Computed values

We ran r2SCAN+rVV10 on tetragonal Ca2SbAs2 (P4/mbm) and found that its bulk modulus B is 56 GPa. When rhombohedral C12H18MoN6O3 (R-3) is calculated with r2SCAN+rVV10, the bulk modulus B is 17 GPa. When trigonal AgNiCrF6 (silver nickel chromium fluoride) (P-31c) is calculated with r2SCAN+U, the bulk modulus B is 59 GPa. When monoclinic Sr3Ag2Ga4 intermetallic (C2/m) is calculated with r²SCAN, the bulk modulus B is 33 GPa. We ran r²SCAN on tetragonal NiAl8 intermetallic (I4/mmm) and found that its bulk modulus B is 106 GPa. When tetragonal BaAl3Ge (barium aluminum germanide) (I4mm) is calculated with r²SCAN, the bulk modulus B is 54 GPa. We ran r²SCAN on tetragonal Sc2Pd9Zn intermetallic (P4/mmm) and found that its bulk modulus B is 162 GPa. When monoclinic C10H10CdCl2N2 (P21/c) is calculated with r2SCAN+rVV10, the bulk modulus B is 15 GPa.